Computed values

[GGA-PBEsol] Sr2Sn (Fm-3m, #225): conduction-band effective mass = 0.49 m_0
[r2SCAN meta-GGA] Sn2HfSiO8 (C2/m): conduction-band effective mass = 0.32 m_0
[SCAN] Mg3PI3 (Pm, #6): conduction-band effective mass = 0.25 m_0
[DFT-LDA] AgAlSiSe4 (I-4, #82): conduction-band effective mass = 0.21 m_0
[r2SCAN meta-GGA] KPN2 (Fd-3m, #227): conduction-band effective mass = 0.48 m_0
[HISS] AgCuGa2SeSTe2 (P1): conduction-band effective mass = 0.15 m_0
[BLYP] Zn2Cd2SeS3 (P1, #1): conduction-band effective mass = 0.10 m_0
[DFT-LDA] Ba2HfPtO6 (Fm-3m, #225) (remark: doubtful): conduction-band effective mass = 0.47 m_0
[HLE16] In2Si2S3O3 (P1, #1) (remark: doubtful): conduction-band effective mass = 0.49 m_0
[GGA-PBEsol] Cs2Rb2Au2AsP (Pm, #6) (remark: doubtful): conduction-band effective mass = 0.43 m_0
[r2SCAN meta-GGA] Cd4Mg3Se2Te5 (R3m, #160): conduction-band effective mass = 0.17 m_0
[AM05] Na5LiO6 (R32, #155): conduction-band effective mass = 0.63 m_0